Calculated properties

transition-state theory on r2SCAN+rVV10 (no better than guessing on published processes) predicts that the initial uptake of methoxo(methyl)bis(methylcyclopentadienyl)hafnium with no inhibitor on bare Cu(111) versus α-cristobalite SiO2(101) with 4.9 single silanols per nm² (precursor at 10 Pa) (remark: this method missed its lab check on sticking probabilities; first steps on ideal surfaces, not a film's selectivity; the limits are for a further step that takes 1 s or no time; this approach missed its lab check on selectivity; uptake on Cu(111) may be too high) has a lower limit of log10 of the uptake rate on Cu(111) over that on hydroxylated cristobalite (150 °C) of -5.1, a lower limit of log10 of the uptake rate on Cu(111) over that on hydroxylated cristobalite (250 °C) of -4.4, a lower limit of log10 of the uptake rate on Cu(111) over that on hydroxylated cristobalite (350 °C) of -3.5, a upper limit of log10 of the uptake rate on Cu(111) over that on hydroxylated cristobalite (150 °C) of 0.1, a upper limit of log10 of the uptake rate on Cu(111) over that on hydroxylated cristobalite (250 °C) of 0.6 and a upper limit of log10 of the uptake rate on Cu(111) over that on hydroxylated cristobalite (350 °C) of 0.8.